Calculated properties

crystal & space group & method & perceptual lightness L* & CIELAB a* & yellowness (b*) & C* \\
\hline
Al2Pd8Se & P4/mmm & r2SCAN & 84 & 0.00 & 4 & 4 \\
As3BiPt4Sr2 & P-4m2 & r2SCAN & 74 & 0.00 & 12 & 12 \\
Ag3SnY4 & I4/mmm & r2SCAN & 74 & 0.00 & 8 & 8 \\
MgAu3Zn2 & P4/mmm & r2SCAN & 90 & -2 & -5 & 5 \\
Cs3F12Pb4 & Im-3m & r2SCAN & 22 & -2 & -10 & 10 \\
GeMn2Ta & I4/mmm & r2SCAN & 80 & 1 & 1 & 2 \\
In2PmTbTe4 & P2/m & r2SCAN+rVV10 & 70 & 0.00 & -9 & 9 \\
GaPrZn & P63/mmc & r2SCAN & 71 & 2 & 6 & 6 \\